Relaxed structures from a DFT study of N on C's site at the C core of the Frank partial of vacancy type in SiC (P63mc)

They can include metastable forms and reference structures, such as a clean host or a free molecule. Learned potentials proposed many of the starting structures, and made any amorphous part.

The defect in the dipole's cell (C359NSi360, charge -1), relaxed in r2SCAN:
720
Lattice="15.9459 -19.0004 0.0069 16.0182 19.0004 0.1043 0 0 12.3107" pbc="T T T"
C 15.933 -9.074 0.032
Si 19.471 -8.439 0.049
C 14.191 -6.483 0.047
C 10.687 -3.671 0.049
C 21.25 -9 0.052
C 19.478 -6.549 0.069
Si 15.978 -5.928 0.065
Si 21.232 -5.869 0.073
C 16.028 -4.058 0.097
C 21.251 -4.002 0.092
Si 17.792 -3.438 0.104
Si 12.533 -3.32 0.09
C 17.877 -1.565 0.143
Si 16.136 -0.933 0.148
Si 21.361 -0.914 0.147
C 9.009 2.905 0.114
C 14.303 3.413 0.147
C 19.499 3.422 0.149
Si 10.744 3.754 0.14
Si 21.254 3.992 0.143
Si 16.039 4.057 0.142
C 10.699 5.613 0.105
Si 7.123 5.743 0.062
C 16.016 5.93 0.117
C 21.28 5.852 0.106
Si 12.463 6.377 0.11
Si 17.775 6.571 0.112
C 7.128 7.654 0.062
C 12.47 8.256 0.091
C 17.769 8.461 0.091
Si 10.661 8.681 0.082
Si 15.992 9.076 0.089
C 10.661 10.563 0.064
C 12.677 -1.496 0.157
Si 10.957 -0.848 0.185
C 16.135 0.932 0.18
Si 14.398 1.553 0.188
Si 19.546 1.551 0.214
C 11.035 0.933 0.252
C 21.281 0.916 0.299
Si 9.196 1.05 0.278
Si 6.207 0.112 1.291
C 25.259 0.46 1.345
C 7.969 -3.321 1.44
Si 4.406 -2.337 1.447
C 4.388 -0.388 1.425
Si 0.775 0.314 1.442
C 16.783 -16.76 1.482
C 18.622 -14.209 1.528
C 13.235 -14.037 1.506
Si 15.036 -13.491 1.519
Si 20.413 -13.531 1.55
C 15.042 -11.57 1.546
C 9.732 -11.094 1.522
Si 13.286 -10.819 1.539
C 7.942 -8.383 1.507
Si 11.508 -8.135 1.538
C 6.148 -5.685 1.49
Si 7.951 -5.221 1.481
C 2.588 -2.924 1.466
Si 24.229 -1.104 1.538
Si 27.185 0.53 1.483
C 6.339 2.245 1.491
Si 2.675 2.861 1.478
C 20.402 -11.595 1.576
Si 18.609 -11.003 1.565
C 18.596 -9.1 1.582
C 13.262 -8.925 1.555
C 23.922 -8.749 1.6
Si 16.828 -8.458 1.577
Si 22.115 -8.31 1.596
C 16.841 -6.568 1.6
C 22.114 -6.44 1.609
C 11.51 -6.249 1.551
Si 18.607 -5.939 1.611
Si 13.331 -5.823 1.585
Si 23.861 -5.714 1.6
C 18.645 -4.065 1.637
C 13.389 -3.974 1.624
C 23.84 -3.893 1.597
Si 15.176 -3.414 1.638
Si 20.395 -3.406 1.638
Si 9.791 -2.996 1.598
Si 25.494 -2.98 1.592
C 29.098 -2.937 1.571
C 30.876 -0.311 1.551
C 27.367 2.522 1.567
Si 29.191 3.025 1.582
Si 8.037 3.295 1.623
Si 23.882 3.803 1.577
C 8.029 5.218 1.615
C 23.937 5.649 1.59
Si 25.758 6.008 1.605
Si 9.778 6.095 1.636
Si 20.419 6.509 1.643
C 9.797 7.981 1.622
Si 7.981 8.371 1.603
C 15.124 8.421 1.632
C 20.418 8.39 1.625
Si 23.995 8.729 1.612
Si 13.33 8.94 1.627
Si 18.654 9.074 1.628
C 13.316 10.839 1.608
C 18.634 10.967 1.614
Si 11.507 11.296 1.601
Si 22.194 11.414 1.611
Si 16.85 11.627 1.608
C 11.489 13.211 1.59
C 16.822 13.544 1.591
Si 13.209 14.085 1.584
Si 18.617 14.159 1.586
Si 14.959 16.75 1.563
C 15.273 -1.55 1.68
C 20.494 -1.545 1.679
Si 13.541 -0.909 1.697
Si 18.735 -0.937 1.685
C 13.567 0.932 1.729
C 18.704 0.928 1.742
Si 16.967 1.563 1.717
C 11.689 3.326 1.688
C 16.905 3.439 1.683
C 22.098 3.361 1.686
Si 13.417 3.991 1.681
Si 18.648 4.056 1.683
C 13.378 5.843 1.653
C 18.646 5.931 1.655
Si 15.13 6.536 1.652
C 9.929 -1.167 1.761
Si 11.82 1.509 1.769
Si 22.174 1.515 1.877
C 8.735 -0.06 1.984
C 7.256 -0.566 2.641
Si 24.481 1.277 2.831
Si 7.163 -2.512 2.937
C 14.041 -16.693 3.014
Si 15.878 -16.103 3.025
Si 12.386 -13.296 3.049
Si 8.842 -7.843 3.047
C 8.824 -5.947 3.03
Si 5.3 -4.952 3.022
C 5.326 -3.015 2.994
C 1.683 -0.334 2.988
C 28.052 -0.271 3.047
Si 3.52 0.29 2.964
C 3.578 2.226 3.022
Si 5.403 2.887 3.034
C 15.916 -14.176 3.055
Si 17.718 -13.564 3.07
C 17.718 -11.641 3.097
C 12.385 -11.381 3.074
Si 15.944 -10.972 3.091
Si 21.264 -10.891 3.122
Si 10.639 -10.562 3.063
C 15.933 -9.074 3.109
C 21.249 -9 3.13
C 10.598 -8.67 3.073
Si 14.175 -8.362 3.1
Si 19.471 -8.439 3.127
Si 24.795 -8.043 3.14
C 14.19 -6.483 3.122
C 19.477 -6.549 3.147
C 24.795 -6.172 3.138
Si 15.977 -5.928 3.141
Si 10.651 -5.561 3.093
Si 26.516 -5.271 3.135
C 10.698 -3.698 3.133
Si 22.989 -3.319 3.134
C 26.487 -3.342 3.129
Si 28.151 -2.336 3.105
C 23.157 -1.422 3.108
Si 29.955 0.353 3.085
C 24.701 3.095 3.095
Si 26.547 3.327 3.115
C 5.385 4.861 3.084
C 26.604 5.25 3.14
Si 7.118 5.741 3.14
Si 23.079 6.333 3.141
C 7.126 7.652 3.14
C 10.66 10.562 3.141
Si 14.17 11.55 3.144
Si 19.532 11.583 3.147
C 14.137 13.49 3.127
C 19.515 13.499 3.13
Si 15.917 14.184 3.125
C 15.884 16.11 3.109
Si 17.705 16.742 3.105
Si 21.232 -5.869 3.15
C 16.028 -4.058 3.172
C 21.251 -4.002 3.169
Si 17.792 -3.438 3.18
Si 12.54 -3.329 3.167
C 17.875 -1.565 3.217
C 12.687 -1.505 3.239
Si 16.134 -0.933 3.221
Si 21.362 -0.914 3.223
C 8.99 2.867 3.186
C 14.304 3.412 3.221
C 19.501 3.422 3.226
Si 10.736 3.746 3.211
Si 21.255 3.992 3.221
Si 16.04 4.057 3.218
C 10.692 5.607 3.182
C 16.016 5.93 3.194
C 21.281 5.852 3.184
Si 12.46 6.375 3.186
Si 17.775 6.571 3.19
C 23.079 8.207 3.15
C 12.468 8.253 3.169
C 17.769 8.461 3.171
Si 10.659 8.68 3.159
Si 21.321 8.957 3.16
Si 15.991 9.077 3.168
C 21.299 10.843 3.152
C 15.969 10.978 3.151
Si 10.97 -0.867 3.274
C 11.035 0.921 3.332
C 16.132 0.932 3.252
Si 14.394 1.552 3.256
Si 19.549 1.551 3.29
C 21.284 0.916 3.376
Si 9.207 1.021 3.426
Si 6.352 0.228 4.324
C 25.257 0.461 4.423
C 7.993 -3.319 4.508
C 2.615 -2.906 4.54
Si 4.447 -2.308 4.521
C 4.481 -0.361 4.458
Si 0.777 0.318 4.53
C 16.781 -16.757 4.564
C 18.62 -14.206 4.609
C 13.235 -14.037 4.585
Si 15.036 -13.491 4.599
Si 20.41 -13.53 4.632
C 15.043 -11.57 4.625
C 9.733 -11.093 4.6
Si 18.608 -11.003 4.643
Si 13.287 -10.82 4.617
C 13.264 -8.927 4.633
C 7.943 -8.384 4.586
Si 11.511 -8.14 4.618
C 11.515 -6.258 4.633
C 6.158 -5.676 4.567
Si 7.963 -5.221 4.554
C 29.099 -2.936 4.65
Si 24.229 -1.104 4.615
C 30.88 -0.309 4.631
Si 27.184 0.531 4.561
C 6.352 2.281 4.57
C 27.367 2.522 4.645
Si 2.668 2.869 4.567
Si 14.961 16.752 4.644
C 20.402 -11.595 4.654
C 18.595 -9.1 4.66
C 23.922 -8.748 4.677
Si 16.827 -8.459 4.655
Si 22.115 -8.31 4.674
C 16.84 -6.568 4.677
C 22.113 -6.44 4.687
Si 18.606 -5.939 4.688
Si 13.334 -5.826 4.664
Si 23.861 -5.714 4.677
C 18.644 -4.065 4.713
C 13.395 -3.978 4.702
C 23.84 -3.893 4.674
Si 15.18 -3.416 4.716
Si 20.395 -3.407 4.715
Si 9.813 -3.005 4.681
Si 25.493 -2.98 4.67
Si 29.191 3.025 4.661
Si 8.042 3.304 4.701
Si 23.882 3.803 4.655
C 8.032 5.219 4.691
C 23.937 5.65 4.669
C 13.378 5.843 4.729
C 18.648 5.931 4.732
Si 25.758 6.008 4.683
Si 9.778 6.097 4.713
Si 15.13 6.537 4.728
Si 20.42 6.51 4.721
C 9.796 7.982 4.699
Si 7.98 8.372 4.679
C 15.124 8.422 4.71
C 20.419 8.391 4.703
Si 23.995 8.729 4.691
Si 13.329 8.941 4.704
Si 18.656 9.078 4.705
C 13.316 10.84 4.685
C 18.638 10.974 4.69
Si 11.507 11.297 4.678
Si 22.198 11.418 4.688
Si 16.854 11.633 4.685
C 11.49 13.212 4.668
C 16.832 13.553 4.667
Si 13.21 14.086 4.662
Si 18.631 14.173 4.665
C 15.283 -1.552 4.757
C 20.495 -1.545 4.755
C 9.955 -1.176 4.849
Si 13.555 -0.911 4.773
Si 18.736 -0.938 4.76
C 13.577 0.931 4.801
C 18.708 0.927 4.815
Si 11.832 1.51 4.84
Si 16.973 1.563 4.788
C 11.689 3.326 4.756
C 16.907 3.439 4.758
C 22.097 3.361 4.764
Si 13.419 3.992 4.754
Si 18.65 4.056 4.76
Si 22.172 1.515 4.956
C 8.768 -0.07 5.1
C 7.29 -0.561 5.701
Si 24.48 1.277 5.909
Si 7.178 -2.504 5.999
Si 3.577 0.298 6.037
C 14.041 -16.692 6.093
Si 15.88 -16.102 6.108
C 15.917 -14.175 6.135
Si 12.386 -13.295 6.128
Si 10.639 -10.562 6.142
Si 8.844 -7.841 6.125
C 8.829 -5.945 6.108
Si 5.308 -4.942 6.099
C 5.342 -3.004 6.067
C 1.717 -0.327 6.056
C 28.052 -0.27 6.124
C 3.595 2.231 6.1
Si 5.416 2.897 6.124
Si 17.72 -13.565 6.153
C 17.719 -11.642 6.177
C 12.385 -11.38 6.152
Si 15.944 -10.972 6.169
Si 21.263 -10.891 6.202
C 15.933 -9.074 6.187
C 21.249 -9 6.208
C 10.599 -8.671 6.152
Si 14.175 -8.363 6.179
Si 19.47 -8.439 6.205
Si 24.795 -8.043 6.217
C 14.191 -6.484 6.202
C 19.477 -6.549 6.225
C 24.795 -6.171 6.215
Si 15.978 -5.929 6.219
Si 21.231 -5.869 6.228
Si 10.657 -5.563 6.174
Si 26.516 -5.271 6.213
C 21.25 -4.002 6.247
C 10.71 -3.701 6.215
Si 12.549 -3.33 6.247
Si 22.988 -3.319 6.212
C 26.487 -3.341 6.207
Si 28.151 -2.335 6.183
C 23.156 -1.422 6.186
Si 29.955 0.354 6.164
C 24.701 3.095 6.173
Si 26.547 3.327 6.193
C 5.39 4.865 6.165
C 26.604 5.251 6.218
Si 7.119 5.748 6.216
Si 23.079 6.334 6.22
C 7.126 7.656 6.215
C 23.079 8.209 6.229
C 12.469 8.255 6.246
C 17.77 8.463 6.247
Si 10.659 8.681 6.235
Si 21.322 8.96 6.238
Si 15.993 9.079 6.244
C 10.66 10.563 6.218
C 21.301 10.848 6.229
C 15.971 10.981 6.226
Si 14.172 11.552 6.22
Si 19.535 11.589 6.225
C 14.141 13.493 6.203
C 19.523 13.507 6.207
Si 15.923 14.188 6.203
C 15.895 16.116 6.185
Si 17.723 16.75 6.182
C 16.029 -4.059 6.251
Si 17.793 -3.439 6.258
C 17.882 -1.566 6.294
C 12.708 -1.506 6.315
Si 16.143 -0.934 6.297
Si 21.361 -0.915 6.301
C 16.148 0.93 6.322
Si 14.418 1.554 6.322
C 9.002 2.869 6.26
C 14.311 3.414 6.293
C 19.499 3.421 6.304
Si 10.746 3.751 6.285
Si 21.254 3.992 6.299
Si 16.045 4.059 6.293
C 10.695 5.61 6.257
C 16.019 5.932 6.27
C 21.281 5.853 6.261
Si 12.463 6.377 6.263
Si 17.777 6.572 6.266
Si 11 -0.86 6.351
C 11.063 0.929 6.403
Si 19.546 1.551 6.368
C 21.281 0.915 6.454
Si 9.237 1.024 6.521
Si 6.378 0.229 7.444
C 4.511 -0.361 7.541
C 25.257 0.461 7.501
C 16.79 -16.757 7.642
C 6.161 -5.669 7.645
Si 7.966 -5.213 7.631
C 8.003 -3.314 7.581
C 2.623 -2.902 7.617
Si 4.459 -2.302 7.602
Si 0.793 0.317 7.605
Si 27.184 0.531 7.639
C 18.626 -14.211 7.689
C 13.235 -14.036 7.663
Si 15.036 -13.49 7.677
Si 20.418 -13.537 7.719
C 15.042 -11.57 7.703
C 20.404 -11.598 7.735
C 9.732 -11.093 7.678
Si 18.61 -11.004 7.722
Si 13.287 -10.819 7.695
C 18.596 -9.101 7.738
C 13.262 -8.925 7.712
Si 16.828 -8.459 7.733
C 7.944 -8.378 7.666
Si 11.509 -8.137 7.699
C 11.512 -6.254 7.717
Si 13.333 -5.826 7.745
Si 25.493 -2.979 7.748
C 29.101 -2.935 7.726
Si 24.228 -1.104 7.693
C 30.885 -0.308 7.703
C 6.376 2.28 7.653
C 27.366 2.522 7.723
Si 2.685 2.861 7.654
Si 29.19 3.026 7.739
Si 23.881 3.803 7.733
C 23.936 5.65 7.746
C 11.49 13.212 7.744
C 16.835 13.555 7.744
Si 13.211 14.087 7.738
Si 18.635 14.177 7.744
Si 14.965 16.754 7.72
C 23.922 -8.748 7.755
Si 22.115 -8.309 7.751
C 16.84 -6.568 7.756
C 22.113 -6.44 7.764
Si 18.606 -5.939 7.767
Si 23.861 -5.714 7.755
C 18.644 -4.065 7.792
C 13.395 -3.978 7.785
C 23.839 -3.893 7.752
Si 15.182 -3.416 7.796
Si 20.395 -3.406 7.794
Si 9.822 -2.995 7.756
C 15.296 -1.554 7.834
C 20.494 -1.545 7.834
Si 13.573 -0.91 7.848
Si 18.736 -0.938 7.84
Si 8.058 3.327 7.772
C 11.709 3.339 7.824
C 16.904 3.439 7.838
C 22.097 3.361 7.842
Si 13.431 4 7.827
Si 18.648 4.056 7.838
C 8.034 5.233 7.762
C 13.385 5.85 7.805
C 18.647 5.931 7.809
Si 25.758 6.008 7.761
Si 9.783 6.103 7.789
Si 15.134 6.54 7.805
Si 20.419 6.51 7.798
C 9.798 7.986 7.776
Si 7.981 8.373 7.757
C 15.126 8.424 7.786
C 20.419 8.392 7.78
Si 23.996 8.732 7.77
Si 13.331 8.943 7.781
Si 18.656 9.079 7.782
C 13.317 10.842 7.761
C 18.639 10.976 7.766
Si 11.508 11.298 7.755
Si 22.199 11.424 7.765
Si 16.855 11.634 7.762
C 9.991 -1.166 7.912
C 13.621 0.931 7.862
C 18.705 0.927 7.896
Si 11.898 1.527 7.886
Si 16.968 1.562 7.869
Si 22.171 1.515 8.033
C 8.814 -0.064 8.166
C 7.37 -0.572 8.783
Si 24.479 1.277 8.987
C 5.341 -2.999 9.146
Si 7.176 -2.499 9.071
C 1.711 -0.331 9.127
Si 3.607 0.274 9.148
C 14.042 -16.693 9.169
Si 15.881 -16.104 9.183
C 15.917 -14.175 9.212
Si 17.72 -13.565 9.229
Si 12.385 -13.295 9.205
C 12.383 -11.379 9.23
Si 15.944 -10.971 9.247
Si 10.637 -10.56 9.22
C 10.596 -8.667 9.231
Si 8.841 -7.831 9.207
C 8.821 -5.927 9.195
Si 5.306 -4.935 9.178
C 28.053 -0.27 9.2
Si 29.959 0.353 9.238
C 3.614 2.219 9.185
Si 5.452 2.852 9.226
C 17.718 -11.642 9.254
Si 21.265 -10.891 9.279
C 15.933 -9.074 9.265
C 21.25 -8.999 9.286
Si 14.175 -8.362 9.258
Si 19.471 -8.438 9.282
Si 24.795 -8.043 9.295
C 14.191 -6.484 9.282
C 19.477 -6.549 9.303
C 24.795 -6.171 9.293
Si 15.978 -5.929 9.298
Si 21.232 -5.869 9.306
Si 10.65 -5.548 9.257
Si 26.516 -5.271 9.29
C 16.029 -4.058 9.331
C 21.25 -4.001 9.325
C 10.695 -3.683 9.303
Si 17.793 -3.438 9.338
Si 12.544 -3.324 9.328
Si 22.988 -3.319 9.29
C 26.487 -3.341 9.284
Si 28.152 -2.335 9.259
C 23.156 -1.422 9.264
C 9.04 2.933 9.317
C 24.701 3.095 9.25
Si 26.547 3.327 9.271
C 5.402 4.849 9.251
C 26.604 5.251 9.295
C 10.708 5.625 9.334
Si 7.124 5.747 9.297
C 16.018 5.931 9.349
C 21.281 5.852 9.339
Si 23.078 6.334 9.297
Si 12.47 6.384 9.34
Si 17.776 6.571 9.344
C 7.128 7.657 9.294
C 23.078 8.208 9.306
C 12.473 8.259 9.323
C 17.769 8.461 9.323
Si 10.662 8.683 9.313
Si 21.322 8.96 9.315
Si 15.993 9.078 9.321
C 10.661 10.564 9.296
C 21.301 10.848 9.305
C 15.97 10.979 9.302
Si 14.171 11.552 9.297
Si 19.535 11.589 9.303
C 14.139 13.492 9.28
C 19.521 13.505 9.286
Si 15.921 14.187 9.28
C 15.891 16.113 9.26
Si 17.721 16.749 9.26
C 17.879 -1.565 9.375
C 12.725 -1.505 9.389
Si 16.14 -0.934 9.38
Si 21.36 -0.915 9.38
Si 11.028 -0.842 9.41
C 11.169 0.944 9.425
C 16.14 0.931 9.41
Si 14.405 1.553 9.414
Si 19.545 1.551 9.447
C 14.305 3.414 9.377
C 19.499 3.422 9.382
Si 10.77 3.774 9.356
Si 21.254 3.991 9.376
Si 16.041 4.057 9.374
C 21.28 0.915 9.532
Si 9.39 1.138 9.499
C 4.451 -0.404 10.64
C 25.258 0.461 10.578
C 16.788 -16.76 10.716
C 13.235 -14.037 10.739
C 7.941 -8.38 10.742
C 6.152 -5.673 10.724
Si 7.949 -5.19 10.722
C 7.954 -3.26 10.695
C 2.603 -2.925 10.694
Si 4.434 -2.289 10.683
Si 6.951 0.169 10.665
Si 0.788 0.312 10.674
Si 27.185 0.53 10.715
Si 2.683 2.859 10.72
C 18.625 -14.21 10.763
Si 15.035 -13.49 10.753
Si 20.417 -13.535 10.788
C 15.041 -11.57 10.78
C 20.404 -11.596 10.809
C 9.731 -11.093 10.755
Si 18.61 -11.004 10.798
Si 13.286 -10.818 10.773
C 18.596 -9.1 10.815
C 13.262 -8.925 10.789
C 23.922 -8.748 10.833
Si 16.828 -8.459 10.81
Si 22.116 -8.31 10.829
Si 11.509 -8.135 10.775
C 16.841 -6.568 10.834
C 22.114 -6.44 10.842
C 11.511 -6.251 10.791
Si 18.607 -5.939 10.844
Si 13.332 -5.823 10.822
Si 23.861 -5.714 10.833
C 23.84 -3.893 10.829
Si 25.494 -2.98 10.825
Si 9.778 -2.939 10.83
C 29.099 -2.937 10.803
Si 24.229 -1.104 10.771
C 30.882 -0.31 10.78
C 6.454 2.272 10.758
C 27.366 2.522 10.8
Si 29.191 3.025 10.815
Si 23.881 3.803 10.81
C 8.048 5.239 10.843
C 23.936 5.65 10.824
Si 25.757 6.008 10.838
Si 7.983 8.372 10.835
Si 23.995 8.731 10.846
C 13.317 10.841 10.84
C 18.635 10.968 10.84
Si 11.508 11.297 10.834
Si 22.197 11.422 10.842
Si 16.851 11.629 10.839
C 11.489 13.212 10.822
C 16.825 13.545 10.821
Si 13.21 14.085 10.816
Si 18.622 14.167 10.82
Si 14.962 16.751 10.795
C 18.645 -4.065 10.871
C 13.392 -3.975 10.863
Si 15.178 -3.414 10.875
Si 20.395 -3.406 10.872
C 15.285 -1.551 10.918
C 20.494 -1.545 10.912
C 9.947 -1.089 10.938
Si 13.558 -0.908 10.935
Si 18.735 -0.938 10.919
Si 8.081 3.334 10.857
C 11.691 3.332 10.918
C 16.903 3.439 10.917
C 22.097 3.36 10.92
Si 13.42 3.993 10.913
Si 18.647 4.056 10.917
C 13.381 5.845 10.885
C 18.646 5.931 10.887
Si 9.788 6.105 10.868
Si 15.132 6.537 10.884
Si 20.419 6.51 10.875
C 9.8 7.987 10.854
C 15.125 8.423 10.864
C 20.418 8.39 10.856
Si 13.331 8.943 10.86
Si 18.654 9.075 10.858
C 8.882 0.196 10.988
C 13.589 0.933 10.967
C 18.703 0.927 10.976
Si 11.847 1.515 10.998
Si 16.966 1.562 10.951
Si 22.172 1.515 11.111
Si 24.48 1.276 12.064
C 14.041 -16.694 12.246
C 5.276 -3.076 12.235
Si 7.066 -2.516 12.226
N 6.8 -0.756 12.194
C 1.687 -0.337 12.215
Si 3.558 0.265 12.156
C 3.6 2.218 12.247
Si 15.88 -16.105 12.257
C 15.916 -14.176 12.288
Si 17.719 -13.565 12.302
Si 12.385 -13.295 12.282
C 17.718 -11.641 12.33
C 12.384 -11.38 12.307
Si 15.944 -10.971 12.324
Si 10.637 -10.561 12.297
C 10.596 -8.669 12.306
Si 14.175 -8.362 12.334
Si 8.841 -7.836 12.28
C 8.82 -5.935 12.266
Si 10.645 -5.543 12.323
Si 5.274 -4.973 12.257
Si 28.151 -2.336 12.337
C 23.156 -1.422 12.342
C 28.053 -0.271 12.278
Si 29.956 0.352 12.315
Si 5.435 2.874 12.268
C 24.701 3.095 12.328
Si 26.547 3.327 12.348
C 5.394 4.859 12.318
C 15.883 16.108 12.339
Si 17.708 16.741 12.329
Si 21.265 -10.892 12.355
Si 24.795 -8.044 12.373
C 24.795 -6.172 12.371
Si 26.516 -5.271 12.368
Si 22.989 -3.319 12.368
C 26.487 -3.342 12.362
C 26.604 5.25 12.373
Si 23.078 6.333 12.374
C 23.078 8.207 12.383
Si 21.321 8.958 12.392
C 21.297 10.845 12.382
C 15.969 10.976 12.382
Si 14.17 11.55 12.376
Si 19.524 11.575 12.38
C 14.136 13.489 12.359
C 19.497 13.478 12.364
Si 15.916 14.182 12.356
